crystal  space group  case  functional  remark  result
α2-trititanium aluminide  -  Ag substitutional on Al, 1 out of 6  WC  doubtful: it includes the strain energy of another functional's geometry  substitution energy 1.46 eV
Cr1 Mn3 Mo2  #166  W substitutional on Mo, 1 out of 8  mBEEF  doubtful: it includes the strain energy of another functional's geometry  substitution energy -1.64 eV
Cu5 Na8 O10  #8  -  PBEsol+DMFT  -  largest lasting moment of a d shell in the paramagnet 0.731 μB; largest instantaneous moment of a d shell 0.908 μB
Ni3 Pt1 Si4  #11  (001) face, 11.3 Å thick  DFT (r2SCAN)  -  work function 4.59 eV